{"formula": "(221) Fe5Ga3 surface", "sg": "Cmmm, #65", "xc": "r2SCAN", "remark": "on (221), next to Fe", "EFS(N2 dissociation, adjacent fragments, r²SCAN) [eV]": -0.51}
{"formula": "Zn2V4O9", "sg": "P-1, #2", "xc": "r2SCAN+U", "crystallographic density Dx [g/cc]": 5.26, "energy above the convex hull of competing phases [meV/atom]": 58}
{"formula": "Sr5Bi3", "sg": "P63/mcm", "xc": "r2SCAN+rVV10", "shear modulus [GPa]": 22, "modulus of elasticity in tension [GPa]": 53}
{"formula": "(001) DyIr2Si2 surface", "sg": "I4/mmm, #139", "xc": "RPA, on RPBE's structures", "E_ads(H) from the RPA [eV]": -0.27}